First-principles data

amorphous Si3N4 with 4.3 NH2 and 4.3 NH per nm², reaction EtSH → SEt* + H* (by S-H scission, opening one of the surface's Si-N bonds; EtSH = ethanethiol), 1.16 nm² cell, gas at 10 Pa by transition-state theory on r²SCAN+rVV10 (remark: this method missed its lab check on sticking probabilities; its edge-sharing tetrahedra may be unusually reactive; one patch of a glass that a learned potential made; the slab has a lower form; with estimated vibrations) → log10 of the forward prefactor in s⁻¹ at 250 °C, with the adsorbed state as the initial state 11.8, lg(k/s⁻¹) for the reaction starting from the adsorbed state, 250 °C 4.6
Sn at the Σ3 (110) twist grain boundary in bcc Mo, substituting for Mo, 4.75 solute atoms per nm² by r²SCAN + Landauer transport (remark: this method missed its lab check on pure metals' clean boundaries; may not be converged) → RA_doped − RA_clean 0.659 fΩ m², specific resistance (resistance × area) 1.42 fΩ m², average probability of electron reflection 62.2 %, Landauer G/A 0.4380 ×10¹⁵ S/m²